DFT results

Ca3MnO4 (No. 12); Boltzmann equation in r2SCAN+U (remark: without scattering by spins); ratio of maximum to minimum directional lattice thermal conductivity at room temperature from the Boltzmann transport equation with r2SCAN+U 1.39; κ_lat along the lowest-conductivity axis (T = 300 K, BTE, r²SCAN+U) 4.64 W/mK; orientation-averaged phonon thermal conductivity at room temperature from r²SCAN+U Boltzmann transport calculations 5.34 W/mK; average κ_lat (r2SCAN+U, 300 K, grain size 20 nm) 3.1 W/mK
TiNbB2 (No. 38); r²SCAN; electron–phonon coupling constant times mean square phonon energy (r2SCAN, including any spin–orbit correction) 773 meV²; logarithmic average phonon frequency ω_log in r2SCAN, including any spin-orbit correction 39.6 meV; clean-limit depairing current density 0.00 MA/cm²
Ga4Sb3As (No. 121); r2SCAN+rVV10; D_calc 5.56 g/cm³; E_hull (compound itself excluded from the hull) 15 meV per atom; E_coh 3.20 eV/atom
orthorhombic Ba2SiO4 (Pnma); r²SCAN; D_calc 5.44 g/cm³; E_hull (compound itself excluded from the hull) -76 meV per atom; E_coh 6.12 eV/atom; vs experiment: density = 5.4 g/cm³